DFT results

Task: estimate the r²SCAN+rVV10 result for a gain peak (mostly the antisymmetric C-H stretch of CH3 bonded to Al) in the infrared difference spectrum (after less before, reacting groups only, field normal to the surface, 20 cm-1 line width) of the step O-SiMe3* + AlMe2(OiPr) → O-AlMe(OiPr)* + SiMe4 (earlier: SiMe3(NMe2) binds at O-H and loses NMe2 as HNMe2) on (101)-oriented alpha-cristobalite SiO2 with 4.9 Q3 Si-OH surface sites per nm² (1.6 nm² cell) (remark: not checked against measurements; the product may have lower forms).
Answer: ΔIIR gained per cell (equal-height single line) 6.8 km/mol

Task: estimate the r²SCAN+rVV10 result for a gain peak (mostly the antisymmetric deformation of CH3 bonded to N; the higher in wavenumber of 2 such) in the infrared difference spectrum (after less before, reacting groups only, field normal to the surface, 20 cm-1 line width) of the step O-H* + Hf(NMe2)4 → O-Hf(NMe2)3* + HNMe2 on Si0.5Ge0.5(100), with OH on each dimer's Si and H on its Ge, on alternate sides of the row (1.2 nm² cell) (remark: not checked against measurements; one random arrangement of the alloy; the product may have lower forms).
Answer: ΔIIR gained per cell (equal-height single line) 13 km/mol